DFT results

At the PBEsol ΔSCF on r2SCAN+rVV10 geometries level, a surface Hf atom (bonded to 4 F and 4 O; 2.2 Å below the adsorbate-free surface's top heavy atom) beside intact adsorbed WF6 on surface-fluorinated (-111)-oriented monoclinic HfO2 (fluorine areal density 18.3 nm⁻²) (coverage 0.76 per nm²) (remark: its lab check passed, but had no case like this; the surface is metastable, as it has a lower form; a bond of the surface opens; less sure for a transition metal in a compound) shows a ΔBE(Hf 4f7/2) vs. the substrate peak of 0.97 eV.